First-principles data

DFT-r2SCAN run on ZrPdNiSn in F-43m, neutral Sn vacancy, 32-atom cell, from the pure elements finished: formation energy = 2.30 eV
PET-MAD-S 1.6 (machine-learned potential) run on V3Mo4 in R-3, neutral V vacancy, 28-atom cell, Mo-rich finished: formation energy = 3.62 eV
DFT-r2SCAN run on BaPt3Ni2 in P6/mmm, neutral Ba vacancy, 36-atom cell, from the pure elements finished: formation energy = 4.58 eV
DFT-r2SCAN run on tetragonal Sr2Cu6As5 (strontium copper arsenide) in #139, neutral Cu on the As site (Cu_As) (site 2 of 3), 26-atom cell, chemical potentials of the pure elements finished: formation energy = 0.86 eV
DFT-PBEsol run on trigonal intermetallic Y3PtGa3Sn2 in #157, neutral vacant Sn site (Va_Sn), 27-atom cell, chemical potentials of the pure elements finished: formation energy = 1.33 eV
BEEF-vdW run on tetragonal CaTaGe (calcium tantalum germanide) in #129, neutral C interstitial (C_i), 24-atom cell, chemical potentials of the pure elements (remark: doubtful: it includes the strain energy of another functional's geometry) finished: formation energy = -0.44 eV
MACE-MPA-0+D3(BJ) (machine-learned potential) run on triclinic MgCdZn8Te10 (magnesium cadmium zinc telluride) in #1, neutral vacant Te site (Va_Te) (site 6 of 10), 40-atom cell, chemical potentials of the pure elements finished: formation energy = 3.33 eV
DFT-HSE06 run on trigonal MgPbSnS3 (magnesium lead tin sulfide) in #156, neutral vacant Mg site (Va_Mg), 24-atom cell, chemical potentials of the pure elements finished: formation energy = 2.41 eV
MS0 run on trigonal W3VS7Te in #156, neutral vacant W site (Va_W) (site 3 of 3), 36-atom cell, chemical potentials of the pure elements (remark: doubtful: it includes the strain energy of another functional's geometry) finished: formation energy = 5.86 eV
DFT-r2SCAN run on CdZn4S5 in Cm, neutral S vacancy (site 2 of 5), 30-atom cell, from the pure elements finished: formation energy = 3.60 eV
DFT-HSE06 run on CaBi2ZrO6 in R3, neutral O interstitial, 30-atom cell, from the pure elements finished: formation energy = 0.85 eV
DFT-PBEsol run on monoclinic TiSiNbGe3 in #5, neutral vacant Ge site (Va_Ge) (next to 3 Ge, 3 Nb, 2 Si and 2 Ti), 36-atom cell, chemical potentials of the pure elements finished: formation energy = 1.95 eV
DFT-PBEsol run on tetragonal intermetallic Fe2Pt2PdNi3 in #99, neutral vacant Fe site (Va_Fe) (next to 4 Ni, 4 Pd and 4 Pt), 32-atom cell, chemical potentials of the pure elements finished: formation energy = 1.35 eV
DFT-HSE06 run on orthorhombic Ba2MgP2 (barium magnesium phosphide) in #72, neutral vacant Mg site (Va_Mg), 30-atom cell, chemical potentials of the pure elements (remark: doubtful: it includes the strain energy of another functional's geometry) finished: formation energy = 3.42 eV
DFT-r2SCAN run on ScCo2 in Fd-3m, neutral Co vacancy, 24-atom cell, Sc-rich finished: formation energy = 1.58 eV
DFT-r2SCAN run on monoclinic Cd5ZnS5Te in #8, neutral vacant S site (Va_S) (site 5 of 5), 36-atom cell, chemical potentials of the pure elements finished: formation energy = 3.03 eV